DFT results

| Compound | Symmetry | System | Theory | Remark | Result |
|---|---|---|---|---|---|
| rutile stannic oxide | P4₂/mnm | gold replacing tin (Au(Sn)), net spin 0 μB at charge +1 and 1 μB at charge 0 | r²SCAN | this method missed its lab check | transition level above valence band (+1/0) 1.16 eV; transition level below conduction band (+1/0) 0.62 eV |
| interstitial O in a-InGaZnO₄ at a reduced density of 5.53 g/cm³ | - | at a site where it rests at charge 0 as a peroxide ion, with O bonded to Zn at 2.06 Å, Ga at 2.28 Å, In at 2.38 Å, and O bonded to Zn at 2.01 Å, In at 2.19 Å | HSE06 | a learned potential made the glass; not checked against measurements, and a related check on crystals missed; one site in one model | transition level above valence band (0/-2) 1.80 eV |
| interface diffusion of Ti along the Rh(111)‖3C-SiC(111) coincidence interface (Si-terminated 3C-SiC) | - | matched at 4:3 surface cells, rotated by 30°, SiC strained by 0.7% and 0.7% | RPBE | the same calculation in r2SCAN missed its lab check; an idealized interface | migration barrier of the pair of substitutional Ti and a vacancy on Rh sites (along [-101]) 1.76 eV; migration barrier of the pair of substitutional Ti and a vacancy on Rh sites (along [1-21]) 1.76 eV |
| amorphous Ga-Zn-O with Ga:Zn = 5:1 | - | Ga atom (bonded to 4 O; to 5 O without the defect; 3.47 Å from the defect) at two interstitial H from a split H2 (charge 0; as one H on metal and a hydroxyl; the metals nearest to either H are Ga at 1.6 Å, Ga at 2.4 Å, Ga at 2.5 Å, Zn at 2.8 Å and Ga at 3.0 Å) | r²SCAN | such values missed their lab check; a learned potential made the glass | quadrupole coupling C_Q of ⁷¹Ga 16.4 MHz; field-gradient asymmetry η 0.41 |
| V2N | P-31m | Hf migration by the vacancy mechanism, on V's site, paired with a vacancy of V | PBEsol on r2SCAN geometries | not checked against measurements; activation energies built on it missed their lab check | migration barrier (in all three dimensions) 2.70 eV; top of the highest hop in which the guest moves (above the lowest guest-vacancy pair) 2.04 eV |
| individual Ti adatom on Cu(100) at +1.5% (tensile) in-plane biaxial strain | - | - | transition-state theory on RPBE with r2SCAN+rVV10's prefactor | not checked against measurements; the prefactor is assumed, and may be tenfold off | rate per path of exchange with a surface atom (25 °C) 76000 s⁻¹; rate per path of exchange with a surface atom (100 °C) 2.6e+06 s⁻¹; rate per path of exchange with a surface atom (250 °C) 1.5e+08 s⁻¹; rate per path of exchange with a surface atom (400 °C) 1.4e+09 s⁻¹ |
| titanium monoaluminide | P4/mmm | interstitial chlorine diffusion | RPBE on rescaled r2SCAN geometries | not checked against measurements; run without spin, though r2SCAN would give the crystal moments | migration barrier for diffusion in three dimensions (without zero-point energy) 1.56 eV; migration barrier for diffusion in three dimensions (with zero-point energy from r2SCAN) 1.53 eV |
| Ir(CH₂CHCH₂)(CO)₃* → Ir(CH₂CHCH₂)(CO)₂* + CO* on NH-precovered Ir(111) (5.6 NH/nm²) | - | 1.61 nm² cell | RPBE//rev-vdW-DF2 | the layer has a lower arrangement that the search missed; the layer rearranges into a higher form than its reference, and a lower one may exist; the search may have missed a lower arrangement of the layer; the clean surface's value is doubtful; it binds differently on the clean surface | energy of the transition state less that on the clean surface, both relative to the gas 1.39 eV |
| h-boron nitride | P6₃/mmc | carbon-nitrogen pair (C(B)–N(B)), at the measured lattice, charge 0, C1 symmetry, local vibrational mode: the only one, mainly a stretch of N-C | r²SCAN | may lie within the host's longitudinal optical band | share of the mode's kinetic energy (on the defect's C) 0.48; share of the mode's kinetic energy (on an N 1.28 Å from the defect's C) 0.33; angle of the motion from the c axis (for the defect's C) 80 degrees |
| wurtzite AlN | P63mc | Y on Al's site next to a vacancy of Al, charge -2, spin 1/2, about Cs symmetry, nucleus: Al with 5 N at 1.86 to 2.23 Å, 1.86 Å from the atom with the most spin | PBEsol on HSE06 geometries | the isotropic part lacks core polarization | isotropic ²⁷Al hyperfine coupling a -26.3 MHz; axial ²⁷Al hyperfine coupling b (A∥ = a + 2b) 0.55 MHz |
| Si0.5Ge0.5(100), with OH on each dimer's Si and H on its Ge, on alternate sides of the row | - | surface Si atom (bonded to O and 2 Ge, and to O of the adsorbate; 1.2 Å below the adsorbate-free surface's top heavy atom) beside adsorbed atomic O, coverage 0.82 per nm² | HSE06 ΔSCF on r2SCAN+rVV10 geometries | one random arrangement of the alloy; a bond of the surface opens | core-level Si 2p3/2 binding energy (from the vacuum level of the adsorbate-free surface, calibrated to one measured line) 105.35 eV; core-level Si 2p3/2 binding-energy shift (relative to the substrate's own line) 1.61 eV |
| a shorted capacitor of polar (Pca21) Hf0.5Zr0.5O2 (001) between Ti-ended TiN(111) electrodes | - | 8 cation planes thick, ordered alloy, rock-salt TiN strained to fit the film, abrupt single-domain model, polarization counted from cubic fluorite, with Zr in place of all the outermost cations at its top interface, polarized away from the top interface, planes counted from the interface that the polarization points away from | r2SCAN+rVV10 | not checked against measurements; the film became distorted at an interface | mean cation Bader charge in cation plane 1 2.23 e; mean cation Bader charge in cation plane 2 2.66 e; mean cation Bader charge in cation plane 3 2.67 e; mean cation Bader charge in cation plane 4 2.67 e; mean cation Bader charge in cation plane 5 2.67 e; mean cation Bader charge in cation plane 6 2.64 e |
| zinc-blende GaP | F-43m | Ru on Ga's site, charge -1, spin 1, about C3v symmetry, nucleus: Ga with 4 P at 2.37 to 2.38 Å, 3.84 Å from the atom with the most spin, mean of 3 alike | HSE06 | the ground state is unsure | net spin on the atom (in its Voronoi cell) 0.020 electrons; net s spin on the atom (in its PAW sphere) 0.008 electrons; net p spin on the atom (in its PAW sphere) 0.010 electrons; net d spin on the atom (in its PAW sphere) 0.002 electrons |
| ZnTe | F-43m | - | PBEsol | - | distance from Te to Zn (the 4 nearest Zn) 2.63 Å; stretching force constant between Te and Zn (the 4 nearest Zn) 3.7 eV/Å² |
| (CH₃)₃CNH₂(ads) on Ru(0001) (1.9 CH3C5H4/nm² preadsorbed) | - | 1.59 nm² cell | RPBE//rev-vdW-DF2 | the same calculation in rev-vdW-DF2 missed its lab check on clean surfaces; the clean surface's cell may differ in width | change in adsorption energy from the clean surface (positive if weaker) 0.41 eV |
| theta-aluminium oxide | - | gallium-magnesium pair (Ga(Al)–Mg(Al)), charge +1, spin 1, on the Al site with 4 O at a mean 1.77 Å and the Al site with 6 O at a mean 1.93 Å, about C1 symmetry, nucleus: O with 2 Al at 1.83 to 1.97 Å and 1 Mg at 2.12 Å, with the most spin | DD-PBE0 on HSE06 geometries | - | isotropic ¹⁷O hyperfine coupling a -29.1 MHz; axial ¹⁷O hyperfine coupling b (A∥ = a + 2b) -64.7 MHz; quadrupole coupling eQVzz/h of ¹⁷O -15.0 MHz; net spin on the atom (in its Voronoi cell) 0.864 electrons |
| HfZrO4 | Pc | Cr on Hf's site, polar orthorhombic phase, Hf and Zr in alternate (001) planes, charge -1, spin 3/2, about C1 symmetry, nucleus: O with 1 Cr at 2.00 Å, 1 Hf at 2.03 Å and 1 Zr at 2.15 Å, 2.0 Å from the atom with the most spin | PBEsol on HSE06 geometries | - | isotropic ¹⁷O hyperfine coupling a 2.51 MHz; axial ¹⁷O hyperfine coupling b (A∥ = a + 2b) 1.54 MHz; net spin on the atom (in its Voronoi cell) 0.019 electrons |
| Pca2_1 ZrO₂ (100) slab in vacuum (6 cation layers) | - | polar axis c, 1×2 cell, bare, doped with 1 Y for Zr and 1 interstitial H per 51 Å² cell, dopants in the middle layers | r2SCAN+rVV10 | not checked against measurements; the doped film is only metastable; the k-mesh can miss a band edge | ionisation energy (face with the higher vacuum level) 7.58 eV; ionisation energy (face with the lower vacuum level) 7.22 eV; electron affinity (face with the higher vacuum level) 3.91 eV; electron affinity (face with the lower vacuum level) 3.55 eV; theoretical band gap (counting any surface states) 3.7 eV |
| polar orthorhombic (Pca21) Hf0.5Zr0.5O2 with Gd on 12.5% of the cation sites and compensating vacancies on 3.12% of the O sites | - | (111) film at 0% biaxial strain, one quasi-random Hf14Zr14Gd4O62 cell, uniform polarization reversal with oxygen crossing the cation planes, through Pbcm | r2SCAN+rVV10 | - | mean travel of the anions relative to the cations 0.773 Å; effective charge of an anion over its travel -2.01 e |
| amorphous In-Zn-O with In:Zn = 2:1 | - | O atom (neighbours Zn at 1.88 Å (which has 4 O), Zn at 2.01 Å (5 O), In at 2.12 Å (6 O); 2.95 Å from the defect) at an O vacancy (charge +2; the missing O was bonded to 2 In and 1 Zn; nearest metals In at 2.1 Å, Zn at 2.4 Å, In at 3.0 Å, Zn at 3.0 Å and In at 3.2 Å) | r²SCAN | such values missed their lab check; a learned potential made the glass; includes a lasting rearrangement of the glass | quadrupole coupling C_Q of ¹⁷O 4.43 MHz; field-gradient asymmetry η 0.57 |
| aluminium arsenide | F4̄3m | interstitial zinc at the 30° Shockley partial with an arsenic core, Burgers vector 1/6⟨112⟩, line along ⟨110⟩, glide plane (111), core structure: glide set, with its core atoms paired along the line, one defect per 16.1 Å of line | r²SCAN | - | distance from Zn to its nearest atom (at the core, charge 0) 2.34 Å; Löwdin charge of Zn (at the core, charge 0) 1.20 e; distance of its best site from the core's centre (charge 0) 1.0 Å; excess Voronoi volume of its best site in the clean core (charge 0) 1.7 % |
| Si (001) (2×1 phase, H-capped elsewhere) | - | band of the Si-O stretch of OH bonded to Si (mixed with the bend of OH bonded to Si; motion of the slab's own bonds; the lower in wavenumber of 2 such; one mode per cell) at the reacting site after the step H2O(g) → OH* + H* (at the two atoms of one dimer (bare Si and bare Ge)), 2.4 nm² cell | rev-vdW-DF2 | not checked against measurements; the product may have lower forms | infrared intensity (per cell, field normal to the surface) 81 km/mol |
| substrate-free HfO₂ film 6 cation layers thick, cut parallel to the (001) plane of the monoclinic P21/c crystal | - | 2×1 cell, bare, doped with 1 Ce for Hf per 53 Å² cell, dopants in the middle layers | r2SCAN+rVV10 | not checked against measurements | solution energy (taking up fluorite CeO2 and giving off monoclinic HfO2) 0.886 eV per Ce; magnitude of the change on doping in the vacuum-level step 0.00 eV |
| 4H-SiC | P63mc | B on C's site next to vanadium (V, which isn't a vacancy) on Si's site, in its lowest form at each charge | HSE06 | not checked against measurements | lowest principal value of the elastic dipole (positive if it expands the crystal) (charge -1, Fermi level at the valence band top) 7.8 eV; middle principal value of the elastic dipole (positive if it expands the crystal) (charge -1, Fermi level at the valence band top) 13.2 eV; highest principal value of the elastic dipole (positive if it expands the crystal) (charge -1, Fermi level at the valence band top) 15.2 eV |